compound & system & theory & distance between the nitrogen solute and its closest rhodium neighbor [Å] & Bader charge of the N solute [e] & site volume of the N solute from Voronoi tessellation [Å3] \\
\hline
N at the Σ3 (112)[1-10] symmetric tilt grain boundary in fcc Rh & most stable site, one solute atom per 0.71 nm² & r²SCAN & 1.95 & -0.85 & 10.1 \\